Calculated properties

Compound, System, Method, Remark, VBM relative to the vacuum level above [eV], Conduction band minimum relative to the top vacuum level [eV]
single-layer α-In2Se3-structured Ga2Se2Te with atomic planes Se/Ga/Se/Ga/Te from the bottom up, "relaxed from a polar start, fourfold metal below and sixfold above", DFT-r2SCAN, not checked against measurements; another form is lower than the polar one, -5.264, -4.957